When a sheet of TiOCl (-1.2% biaxial strain in its plane) is calculated with LDA, the theoretical Eg is 0.0 eV.
We ran HSE06 on a sheet of ordered PtS0.5Se1.5 and found that its theoretical Eg is 2.1 eV.
We ran PBE on TiSiC2 (space group Cm) (-1.2% biaxial strain in the (001) plane) and found that its theoretical Eg is 1.0 eV.
When TiBiKO4 (space group P4/nmm) is calculated with LDA, the theoretical Eg is 2.1 eV.
When GaBNSb (space group Pmm2) (at 6 GPa) is calculated with rev-vdW-DF2, the theoretical Eg is 0.0 eV.
When PbGe (space group F-43m) (on the lattice of SnGe) is calculated with PW91, the theoretical Eg is 0.0 eV.
We ran HSE06@PBE on AlB7As8 (space group Fmm2) and found that its theoretical Eg is 0.9 eV.
We ran PBE+D3(BJ) on NaRbO8I2 (space group R3m) and found that its theoretical Eg is 2.4 eV.
When FeB-type TiSi (space group Pnma) (at 10 GPa) is calculated with PBEsol, the theoretical Eg is 0.0 eV. Measurements on TiSi (Pnma) at ambient pressure find a band gap of 0 eV (metallic, no gap).
When Nb2Ta2TiN5 (space group C2/m) (+1% biaxial strain in the (010) plane) is calculated with r2SCAN+SOC, the theoretical Eg is 0.0 eV.
When Sc2CoLi (space group Fm-3m) is calculated with PBEsol, the theoretical Eg is 0.0 eV.
We ran HSE06 on a sheet of CrVCl6 (-1% uniaxial strain in its plane, at right angles to a shortest lattice vector) (remark: doubtful: the cells may differ in a second way, such as a distortion that only some of them made, so their differences needn't come from the stated change) and found that its theoretical Eg is 2.9 eV.